Simulation summary

r2SCAN gives Cu2RuSc4 in R-3m an interband ε_2 at 0.5 eV of 60, an interband ε_2 at 0.75 eV of 49, an interband ε_2 at 1 eV of 35, an interband ε_2 at 1.25 eV of 18, an interband ε_2 at 1.5 eV of 13 and an interband ε_2 at 2 eV of 14.

r2SCAN gives AgHfNi4 in F-43m a G of 94.2 GPa, a tensile modulus of 244 GPa, a transverse contraction ratio of 0.29, a mass per unit volume of 11.2 g/cm^3, a bulk modulus −V(∂P/∂V) of 196 GPa and an A_U of 0.07.

r²SCAN+rVV10 gives hexagonal antiperovskite Ba3BiN an electron effective mass of 0.45 m_e.

r2SCAN predicts that CoNi2Pt in Cm has a magnetic moment at the Co site of 2.07 μB and a magnetic moment at the Pt site of 0.34 μB.

r2SCAN gives Ta9Nb2 in C2/m a density of states at the Fermi energy including spin-orbit interaction of 1.28 per eV per atom and a SOC-corrected cohesive energy of 7.30 eV atom⁻¹.

r2SCAN gives Hf2RhCu3 in P4mm a worst-axis resistivity scaling figure of merit ρ_0 × λ of 164 ×10⁻¹⁶ Ω m².

r2SCAN gives TaW7 in R-3m an average Bader charge of Ta of 0.75 e and an average Bader charge of W of -0.11 e.

r2SCAN gives Nb4NiP in P4/mcc a plasma frequency ω_p of 2.87 eV, an rms Fermi velocity ⟨v_F²⟩^(1/2) of 2.58 ×10⁵ m/s, a ρλ of 16.4 ×10⁻¹⁶ Ω m², a plasma frequency along the direction where it is lowest of 2.58 eV, a highest plasma frequency ω_p in any direction of 3.38 eV and a product of bulk resistivity and mean free path (ρ_0λ) along the optimal axis of 12.0 ×10⁻¹⁶ Ω m².